Computed values

At the r2SCAN meta-GGA level, Y3MgNi2 (P4/mmm) shows a formation energy from the elements of -0.24 eV/atom.
According to r2SCAN meta-GGA, MgHfAu2 (Fm-3m) has a formation energy from the elements of -0.59 eV/atom.
At the r2SCAN meta-GGA level, orthorhombic Sr₂Ni₃Ge₅ (No. 72) shows a formation energy from the elements of -0.47 eV/atom.
According to r2SCAN meta-GGA, orthorhombic SnP₂ (No. 65) has a formation energy from the elements of 0.04 eV/atom.
At the r2SCAN+U level, orthorhombic Mg₁₄MnCrO₁₆ (No. 47) shows a formation energy from the elements of -2.88 eV/atom.
According to r2SCAN meta-GGA, monoclinic Ba₆RhSn₂ (No. 14) has a formation energy from the elements of -0.55 eV/atom.
According to r2SCAN meta-GGA, monoclinic MgP₄O₁₁ (No. 14) has a formation energy from the elements of -2.40 eV/atom.
According to r2SCAN+rVV10, cubic Yb₂MnSe₄ (No. 227) has a formation energy from the elements of -1.58 eV/atom.
At the r2SCAN+rVV10 level, monoclinic C₁₁H₁₃BrN₂O₂ (No. 4) shows a formation energy from the elements of -0.26 eV/atom.
At the r2SCAN+U level, Sr2LaCu3O6 (P4/mmm) shows a formation energy from the elements of -2.15 eV/atom.
At the r2SCAN meta-GGA level, cubic ScZrCoPt (No. 216) shows a formation energy from the elements of -0.75 eV/atom.
At the r2SCAN+U level, tetragonal CaPuV₂O₈ (No. 119) shows a formation energy from the elements of -2.95 eV/atom.